{"formula": "C substituting for Si close to the interface of SiO2 with the polar 4H-SiC surfaces", "case": "depth 1.4 Å in the 4H-SiC, SiO2 on C-face (000-1), interface 2", "xc": "HSE06", "remark": "one site in one model; one charge is only metastable; this method missed its lab check", "Et − Ev (+1/0), 4H-SiC [eV]": -0.06, "Et − Ev (0/-1), 4H-SiC [eV]": 3.63}
{"formula": "interstitial C near the interface of Al2O3 on 4H-SiC(0001)", "case": "0.6 Å into the amorphous Al2O3 from interface 2, the C face, (000-1), of 4H-SiC against Al2O3, bonded to 1 C + 1 O at charge +2, bonded to 1 Al + 1 C + 1 O at charge -4", "xc": "HISS", "remark": "one site in one model; includes a wider rearrangement of the stack; not converged with the cell's size; the same calculation in HSE06 missed its lab check", "Et − Ev (0/-4), 4H-SiC [eV]": 2.29}